DFT results

1. NO adsorbed on Ir(111) precovered with 7.8 CO per nm², 1.03 nm² cell: rev-vdW-DF2 shortest N–Ir bond length between adsorbate and surface 2.07 angstrom, N–O bond distance in the adsorbate 1.22 angstrom
2. OH-terminated SiO2(101) (α-cristobalite, single silanols, 4.9 OH nm⁻²), etch step (*O)3SiF + HF(g) → (*O)2SiF2 + *OH (HF breaking the Si-O back bond; biaxially strained by +4%), 1.76 nm² cell: rev-vdW-DF2//r2SCAN+rVV10 (remark: not checked against measurements) E_ads = E(surface + reactant) − E(surface) − E(reactant) -0.73 eV, product energy minus the sum of the isolated reactant energies -0.23 eV, ΔE_rxn (separated reactants → product, best site found) -0.41 eV
3. Pca2₁ ZrO2, clamped to the polar phase's (011) plane at +2% biaxial strain, in its own lowest orientation: DFT-LDA (remark: not checked against measurements) ΔE vs. polar Pca21 film 0.0 meV per formula unit
4. HfSi(210) surface reaction CH3CHCHC* → CH2CHCHC* + H* (Si-terminated slab, cell edges b < c < a): harmonic transition-state theory on rev-vdW-DF2 (remark: this method missed its lab check on barriers) log10 k_f(200 °C) in s⁻¹ 4.4, log10 k_f(300 °C) in s⁻¹ 5.8, log10 k_f(400 °C) in s⁻¹ 6.8, log10 of the reverse rate constant in s⁻¹ at 300 °C, per site at unit coverages 7.9
5. interstitial O atom in the vicinity of the a-SiO2/a-InGaZnO4 interface, 4.7 Å into the amorphous InGaZnO4 from interface 1, bonded to 1 Ga + 1 In + 1 O at charge +2, bonded to 2 Ga + 2 In at charge -2: HSE06 hybrid DFT (remark: one site in one model; the glass itself may hold the carrier; includes a wider rearrangement of the stack; the defect moves or rebonds away from this site; not converged with the cell's size; this method missed its lab check; includes rebonding) mass-weighted atomic displacement on charge capture or emission, ΔQ (0/-2) 22.5 amu^½ Å
6. orthorhombic Sb2Se3 (Pnma), Li on Sb's site, on the 4c site with 6 Se neighbours at a mean 2.95 Å: HSE06 hybrid DFT shortest Li–Se separation, defect charge 0 2.59 angstrom, distance of the Li atom from the lattice site, charge 0 0.44 angstrom, shortest Li–Se separation, defect charge -2 2.60 angstrom, distance of the Li atom from the lattice site, charge -2 0.55 angstrom
7. galena (lead sulfide), C_i defect: DD-RSH-CAM (remark: a lower state may be missing; spin-orbit coupling matters here, and is left out; a charge may not be stable; this method missed its lab check) trap level E_t − E_v (-1/-2) 0.53 eV, trap depth E_c − E_t (-1/-2) 0.06 eV
8. hexagonal lanthanum oxide (#164), O_i defect, net spin 0 μB at charge 0 and 1 μB at charge -1, in a metastable form at charge 0: HISS (remark: a lower electronic state was found; one charge is never the lowest (negative U); one vibration describes it poorly; such values missed their lab check) S_HR in charge state 0, from the geometry of charge state -1 52, effective mode energy in charge state 0, one-dimensional 0/-1 configuration coordinate 66 meV, effective mode energy in charge state -1, one-dimensional 0/-1 configuration coordinate 21 meV
9. Sb substituting for W in amorphous W50Si20N30, mean over sites: RPBE on r2SCAN geometries (remark: not checked against measurements; a learned potential made the glass; only 1 site gave a value; sites were chosen for an easy hop of the host's atom) jump barrier into an adjacent tungsten vacancy 1.07 eV
10. (100)-oriented Si0.5Ge0.5 with a 2×1 surface whose dimer atoms each carry one F, etch step (*Ge)(*Si)(*SiF)GeF + HF(g) → (*Ge)(*Si)GeF2 + *SiHF (HF breaking the Ge-Si dimer bond), at the Ge that starts bonded to F at 1.75, Si at 2.40, Si at 2.47 and Ge at 2.44 Å, whose 2.47 Å bond breaks, 1.22 nm² cell: r2SCAN+rVV10 (remark: one random arrangement of the alloy) zero-point energy term ΔZPE in the reaction barrier from the adsorbed state -0.08 eV, change in zero-point energy from the separated reactants to the transition state 0.00 eV, vibrational zero-point correction to ΔE_ads of the unreacted molecule 0.07 eV, ZPE correction to ΔE_rxn (product relative to separated reactants) 0.02 eV
11. transformation of H2O2 plus GeF(OH)(GeH3)2 into H2O plus GeF(OH)(GeH3)(OGeH3) under aqueous conditions, undissociated molecules at 1 mol/L in pure water, no explicit solvent: ωB97M-V/C-PCM//B3LYP-D4 (remark: checked against only a few measurements) ΔG of reaction (25 °C) -371.4 kJ mol⁻¹
12. zinc-blende GaP (F-43m), N on P's site next to S on P's site, charge 0, spin 1/2, about Cs symmetry, nucleus: Ga with 3 P at 2.34 to 2.35 Å and 1 S at 2.40 Å, 4.31 Å from the atom with the most spin: HSE06 hybrid DFT (remark: this charge is never the stable one; the isotropic part lacks core polarization) gallium-69 hyperfine parameter along the principal axis of weakest coupling 187 MHz, gallium-69 hyperfine parameter along the principal axis of second-strongest coupling 189 MHz, largest-magnitude principal value of the ⁶⁹Ga hyperfine tensor 211 MHz
13. β-Si3N4(0001) terminated with 6.0 NH2 and 6.0 NH groups per nm², reaction N-H* + SnCl4 → N-SnCl3* + HCl (first ligand exchange), 1.50 nm² cell: transition-state theory on r2SCAN+rVV10 (remark: this method missed its lab check on barriers) log10 of the pseudo-first-order rate constant (s⁻¹) for reaction of a free site with the gas at 1 Torr and 200 °C -1.7, log10 of the pseudo-first-order rate constant (s⁻¹) for reaction of a free site with the gas at 1 Torr and 300 °C -1.3, log10 of the pseudo-first-order rate constant (s⁻¹) for reaction of a free site with the gas at 1 Torr and 400 °C -1.1, log_10 k(100 °C) for barrier crossing by the adsorbed reactant (k in s⁻¹) -5.2, log_10 k(200 °C) for barrier crossing by the adsorbed reactant (k in s⁻¹) -1.6, log_10 k(300 °C) for barrier crossing by the adsorbed reactant (k in s⁻¹) 0.8
14. fluorinated monoclinic HfO2(-111) at a coverage of 18.3 F nm⁻², one impact of a neutral 75 eV Ar atom, incident along the normal, aimed at a point 0.1 Å from the highest atom, which is F, on a line that passes 0.08 Å from F 1.8 Å above the top and 0.69 Å from Hf at the top, slab at 0 K: PBEsol on r2SCAN geometries (remark: not checked against measurements; one trajectory, not a mean) net impact-induced energy change after slab relaxation, counting departed species at rest and taking the unimpacted slab plus free projectile as zero 8.19 eV
15. uncovered (10-10) surface of hexagonal wurtzite-type ZnO, ordered monolayer of the phosphonic acid C10H6F17O3P (R-PO(OH)2 → RPO3H* + H*, R = 1H,1H,2H,2H-perfluorodecyl, H* on a surface anion): rev-vdW-DF2 (remark: not checked against measurements; a small difference, which magnifies errors) incremental reaction energy per added molecule (1.99 → 2.39 nm⁻², negative if exothermic) -4.5 eV, incremental reaction energy per added molecule (2.39 → 2.98 nm⁻², negative if exothermic) -4.2 eV
16. Nb–O bond cleavage in NbO(OH)2-ONbO(OH)2 (a cluster model of Nb2O5) by H3PO4 in aqueous solution, 3 further explicit waters, etchant at 1 mol/L, an alternative to the lowest path found, a path on which the metal first binds the new group: LC-ωPBE-D3(BJ)/SMD//B3LYP-D4 (remark: this method missed its lab check; rough, as a constrained structure stands in for a saddle; the metal has fewer neighbors than in many solids, so may react far more easily than its film; the metal may hold too few waters; ωB97M-V's barriers on metals are below measured ones; forms with a further bridge, which can be much lower, were left out) activation free energy at 25 °C (largest rise from the reactants or any earlier minimum) 42.5 kJ mol⁻¹
17. reaction Rh(acac)(cod)* → Rh(CH3C(O)CHC(CH2)O)(cod)* + H* on Rh(111) precovered with 5.1 O per nm², 1.57 nm² cell, acac: acetylacetonate, cod: 1,5-cyclooctadiene: harmonic transition-state theory on RPBE//rev-vdW-DF2 (remark: any barrier to entering the layer is left out; may be too fast, as any rise to the separated fragments isn't counted) log10(s_r) at 300 °C, with s_r the reactive sticking coefficient without blocking by the layer -25.0
18. zirconium silicate (#141), La_Zr defect, charge +1, spin 1, about C1 symmetry, nucleus: O with 1 Si at 1.66 Å and 2 Zr at 2.23 to 2.29 Å, 5.67 Å from the atom with the most spin: HSE06 hybrid DFT (remark: the defect's images may have set the spin's place; the sign means little, as η is near 1) C_Q(¹⁷O) -4.50 MHz, EFG asymmetry (V_xx − V_yy)/V_zz 0.96
19. beta-gallium oxide (#12), Co_Ga defect, on the Ga site with 6 O neighbours at a mean 2.00 Å, net spin 0 μB at charge 0 and 1 μB at charge -1, in a metastable form at charge -1: r2SCAN + one-dimensional multiphonon theory with HSE06 coupling (remark: the spin is unsure; a lower electronic state was found; a real capture probably passes through an excited state; other routes probably dominate; depends on where the coupling is taken; such values missed their lab check badly, and real capture can be far faster) direct nonradiative multiphonon electron capture cross section at T = 300 K, initial charge state 0 1.2e-21 cm²
20. wurtzite gallium nitride, Ca_Ga–Vac_Ga pair, net spin 1 μB at charge +1 and 0 μB at charge 0: HISS (remark: the same atoms are lower as another defect; such barriers missed their lab check, and real ones can be far lower) E_b,n (classical, CC diagram, q = +1 before capture) 1.22 eV, electron capture barrier from Marcus theory (initial charge state +1) 1.19 eV, Marcus hole-capture barrier, q = 0 0.12 eV
21. amorphous In-Zn oxide (In:Zn = 5:1), O atom (bonded to 4 In; to 3 In and 1 Zn without the defect; 2.28 Å from the defect) at an O vacancy with one H 3.4 Å away (charge -1; as H on metal; the missing O was bonded to 3 In and 1 Zn; the metals nearest to the vacant site are In at 1.7 Å, In at 2.0 Å, In at 2.4 Å, In at 2.5 Å and Zn at 3.7 Å): HSE06 on r2SCAN geometries (remark: such values missed their lab check; a learned potential made the glass; the structure isn't a minimum in HSE06; it may ionize in a larger cell; metals trap two of the electrons, and in HSE06 such forms are almost never as stable as charge +1) electric quadrupole coupling constant C_Q of the O-17 nucleus -4.01 MHz
22. Al1 Mo3 (#223), He_i defect, another low site, He next to 3 Mo and 1 Al, 1.68 Å from the nearest ideal Al site: r2SCAN meta-GGA (remark: rough, from a coarse k-mesh) relaxation volume 6.8 Å³
23. reaction MoHCp(CO)3* → MoCp(CO)3* + H* on Mo(110) precovered with 9.1 CO per nm², 1.75 nm² cell: rev-vdW-DF2 molybdenum-hydrogen distance in the activated complex (bond being broken) 2.35 angstrom, imaginary frequency of the transition state (magnitude, rigid slab) 484 cm⁻¹, q_Bader(ads) at the TS -2.28 e, ZPE difference between transition state and initial state -0.04 eV
24. bixbyite In2O3 (Ia-3), Mo on In's site next to interstitial F, charge 0, spin 1, on the In site with 6 O at a mean 2.19 Å, about C1 symmetry, nucleus: In with 6 O at 2.13 to 2.22 Å, 3.35 Å from the atom with the most spin: DD-PBE0 on HSE06 geometries (remark: rough, as it's sensitive to the k-mesh; the isotropic part lacks core polarization) A_iso(¹¹⁵In) 82.4 MHz, ¹¹⁵In dipolar hyperfine coupling T (A∥ = A_iso + 2T) 1.18 MHz
25. Ga-on-Si substitution near the Si3N4/polar GaN interfaces, 2.6 Å into the amorphous Si3N4 from interface 1, the Ga face, (0001), of GaN against Si3N4, at a site bonded to 4 N: HSE06 hybrid DFT (remark: one site in one model; the defect moves or rebonds away from this site) total spin magnetisation in charge state 0 1 Bohr magnetons, shortest bond length of the Ga atom, to N, charge state 0 1.753 angstrom, partial charge of the gallium atom from intrinsic atomic orbitals, charge state 0 0.90 e, maximum Hirshfeld spin moment on a single atom (N), charge state 0 0.58 Bohr magnetons
26. aqueous OH⁻ cleavage of the B-N bond of the B(NH2)2-NHB(NH2)2 cluster, a model of boron nitride, 3 further explicit waters, etchant at 1 mol/L, associative path: ωB97M-V/C-PCM//B3LYP-D4 (remark: this method missed its lab check; the change with temperature is unreliable) log10(k_Eyring/s⁻¹) per bond at 80 °C with 1 mol/L etchant -5.4
27. β-silicon carbide, P_i defect, charge +1, no free-carrier scattering, 1e20 defects/cm³: PBEsol (partly with r2SCAN force constants) + T-matrix and Boltzmann transport (remark: the same calculation in r2SCAN missed its lab check on dopants that give free carriers; the defect's scattering is probably a little low; from a small supercell, whose images affect the defect strongly) average rate of phonon scattering by defects at 2 THz from bond-stiffness changes alone 0.72 ns⁻¹, average rate of phonon scattering by defects at 3 THz from bond-stiffness changes alone 4.9 ns⁻¹, average rate of phonon scattering by defects at 4 THz from bond-stiffness changes alone 26 ns⁻¹, average rate of phonon scattering by defects at 6 THz from bond-stiffness changes alone 250 ns⁻¹, average rate of phonon scattering by defects at 8 THz from bond-stiffness changes alone 190 ns⁻¹, average rate of phonon scattering by defects at 12 THz from bond-stiffness changes alone 140 ns⁻¹
28. B/F co-substituted TiO2 (α-PbO2 type, 16 f.u., 1 B replacing Ti and 1 F replacing O), lowest arrangement found, stress-free: DFT-LDA (remark: the same calculation in r2SCAN+rVV10 missed its lab check; the rutile cell can't hold a distortion that may lower it; these methods wrongly put other TiO2 phases below rutile; the α-PbO2-type cell's phonons weren't tested) ΔE_tot w.r.t. the rutile-type phase -5.2 meV per formula unit
29. titanium carbide (#225), diffusion of interstitial Ga: r2SCAN meta-GGA Bader charge of Ga in the lowest-energy configuration -0.28 e, m_Ga, lowest-energy state 0 Bohr magnetons, relaxation volume Ω_rel of the lowest-energy state 18.7 Å³, minimum Ga-C distance in the ground state 2.01 angstrom, minimum Ga-Ti distance in the ground state 2.36 angstrom
30. aluminum segregated at the Ir(111)∥Ti(0001) coincidence interface, one solute atom per 1.02 nm², matched at 16:13 surface cells, rotated by 13.9°, Ti strained by 2.7% and 2.7%: DFT (PBEsol) (remark: the same calculation in r2SCAN missed its lab check; an idealized interface, with no sites tried inside the Ti; the interface's composition is only metastable; a lower structure may exist; the conductor would break within itself first) Rice-Wang ΔW_sep per solute, solute retained on the cleaved Ir surface (< 0 embrittling) -0.54 eV
31. zinc-blende ZnS(110) with one H2S per top-layer Zn, one third dissociated to SH + H, N atom (in C6H7N; bonded to 2 H and C, and to Zn of the surface; donating an H bond to S) of reacted aniline (bonded to the surface, from which H2S came loose), coverage 0.82 per nm²: r2SCAN ΔSCF on r2SCAN+rVV10 geometries (remark: its lab check passed, but had no case like this; the surface is metastable, as it has a lower form; other products may be lower) N 1s core ionization energy (relative to the vacuum level of the surface with no adsorbate, calibrated using one experimental peak) 404.74 eV
32. product complex of the gas-phase silylation NbH3Cp2 + SiH4 → NbH3(SiH3)Cp + CpH, singlet: ωB97M-V//ωB97X-D3(BJ) (remark: not checked against measurements) ΔH_298 with respect to the isolated reactants 66.8 kJ mol⁻¹